First-principles data

Q: What does r²SCAN give for interstitial H in amorphous Si4O5N2 (mean over sites) (remark: the same calculation in HSE06 failed its lab check in oxides; a learned potential made the glass)?
A: The E(0/+) - E$_{VBM}$ is 2.66 eV, the E(-/0) - E$_{VBM}$ is 1.85 eV and the E(-/+) - E$_{VBM}$ is 2.25 eV.

Q: What does r2SCAN+rVV10 give for amorphous Se$_{0.61}$Ge$_{0.25}$As$_{0.14}$ (remark: a learned potential made the glass; this method failed its lab check; its conductivities tend to be low)?
A: The Allen-Feldman thermal conductivity at 100 K is 0.132 W/(m·K), the Allen-Feldman thermal conductivity at 150 K is 0.142 W/(m·K), the Allen-Feldman thermal conductivity at 200 K is 0.146 W/(m·K), the Allen-Feldman thermal conductivity at 250 K is 0.149 W/(m·K), the Allen-Feldman thermal conductivity at 400 K is 0.151 W/(m·K) and the Allen-Feldman thermal conductivity at 500 K is 0.152 W/(m·K).

Q: What does HSE06 give for a substitutional lanthanum impurity at the aluminum site in amorphous aluminum-silicon-oxygen (25 at.% Al, 12.5 at.% Si and 62.5 at.% O) (remark: this method failed its lab check; a learned potential made the glass; HSE06 spreads holes too much in silica)?
A: The site-to-site spread (1σ) of the (+1/0) transition level above the valence band maximum is 0.34 eV.

Q: What does HSE06 give for amorphous Si$_{0.39}$Mg$_{0.28}$La$_{0.17}$Al$_{0.16}$O$_{x}$ (remark: a learned potential made the glass)?
A: The calculated energy gap including band tails is 5.614 eV.

Q: What does r2SCAN+rVV10 give for amorphous Sb54Ge13Te33 (remark: a learned potential made the glass)?
A: The mass per unit volume is 5.94 g/cm3.

Q: What does r2SCAN+rVV10 give for amorphous Si$_{0.87}$Zn$_{0.13}$O$_{x}$ (remark: a learned potential made the glass)?
A: The density (d) is 2.465 g/cm3, the E is 60.436 GPa, the average cation coordination number is 3.918, the mean bond length is 1.654 Å and the energy of formation is -2.825 eV per atom.

Task: estimate the r2SCAN+rVV10 result for amorphous indium gallium tin oxide (Ga/(In+Ga+Sn) = 0.35, Sn/(In+Ga+Sn) = 0.05) (remark: a learned potential made the glass; this method failed its lab check; its conductivities tend to be low).
Answer: Allen-Feldman thermal conductivity at 600 K 0.901 W/(m·K)

Q: What does r2SCAN+rVV10 give for amorphous silicon zirconium oxynitride (Si$_{0.9}$Zr$_{0.1}$O$_{1.455}$N$_{0.364}$) (remark: a learned potential made the glass)?
A: The specific heat capacity in the harmonic approximation at 500 K is 0.881 kJ/(kg K) and the specific heat capacity in the harmonic approximation at 600 K is 0.939 kJ/(kg K).